MgO (Fm-3m), P on O's site, charge 0, spin 1/2, about D3d symmetry, nucleus: Mg with 5 O at 1.95 to 2.18 Å and 1 P at 2.31 Å, 2.31 Å from the atom with the most spin, mean of 6 alike; HSE06 (remark: the isotropic part lacks core polarization); ²⁵Mg isotropic hyperfine coupling constant -4.09 MHz; dipolar hyperfine constant b(²⁵Mg) with A∥ = a + 2b -0.96 MHz